Computed values

BaAgAsTe3 (P21/m) by r²SCAN => shortest distance between two atoms 2.721 Å
TiTa$_2$W$_8$ (C2/m, #12) by r²SCAN => shortest distance between two atoms 2.724 Å
rubidium bisulfide (P2$_1$/m, #11) by HSE => shortest distance between two atoms 1.344 Å
Au4AgSn (C2/m) by r²SCAN => shortest distance between two atoms 2.928 Å
CoPTe (P2$_1$/c, #14) by GGA-PBEsol => shortest distance between two atoms 2.222 Å
Cd$_3$O$_2$Cl$_2$ (P2$_1$/c, #14) by r²SCAN => shortest distance between two atoms 2.133 Å
BeAs$_2$ (P2$_1$/c, #14) by HSE => shortest distance between two atoms 2.217 Å
LaTl5Te4 (C2/m) by HSE => shortest distance between two atoms 3.124 Å